Computed values

Within DFT-r2SCAN, Y5MgAg4 (P4/mmm) is found to have a dimensionless electron–phonon coupling (EPC) strength λ of 0.39, a relative contribution of the three lowest phonon branches to λ of 23 %, a T$_{c}$ of 0.14 K, an anisotropic superconducting transition temperature of 0.16 K, a McMillan T$_{c}$ of 0.17 K and an Allen–Dynes T$_{c}$ of 0.17 K.
Within r2SCAN+rVV10 and r2SCAN, Ag1 Ga1 Se4 Sn1 (I-4) is found to have a maximum longitudinal piezoelectric coefficient e$_{33}$* of 0.22 C/m2, a maximum longitudinal piezoelectric strain constant of 5.1 pC/N, a largest piezoelectric shear constant d of 13.1 pC/N, a magnitude of the hydrostatic piezoelectric coefficient d$_{h}$ of 0.0 pC/N, a max. longitudinal piezo voltage constant g of 53.5 mV m/N and a largest electromechanical coupling k_t² of 0.8 %.
Within HSE06 + spin-orbit coupling, CB electrons in C$_{6}$H$_{8}$AgIN$_{2}$ (P-1) is found to have a maximum power factor divided by relaxation time at 300 K of 7.1 ×10¹⁰ W/(m K² s), a maximum power factor divided by relaxation time at 600 K of 11 ×10¹⁰ W/(m K² s) and a maximum power factor divided by relaxation time at 900 K of 14 ×10¹⁰ W/(m K² s).
Hg1 K2 Rb2 Sb2 (R-3m) (at T = 300 K) was studied in r2SCAN+rVV10, where its frequency ω at which the normalized cumulative κ$_{L}$ of 100 nm grains reaches 50% equals 24 cm^-1 and its frequency ω at which the normalized cumulative κ$_{L}$ of 100 nm grains reaches 90% equals 59 cm^-1.